Compound & Symmetry & Case & Functional & Remark & Result \\
\hline
OsIrSe4 & P2/m & - & rVV10 & - & formation energy per atom -0.1 eV atom⁻¹ \\
PtSi & Pm-3m & - & PBE & - & electronic DOS in a window of about ±0.2 eV centered on the Fermi energy 0.325 states/eV per atom; average Fermi velocity 9.815 10⁵ m/s \\
VSnSe$_{4}$ & - & free-standing 2D crystal, -1% uniaxial strain in its plane, at right angles to a shortest lattice vector & PBEsol & doubtful & spin polarization near E$_{F}$ 52.75 %; largest atomic spin magnetic moment 0.860 μ_B \\
trigonal Ga$_{5}$AlP$_{6}$ & P3m1 & - & PBE & - & electron effective mass 0.17 m_e \\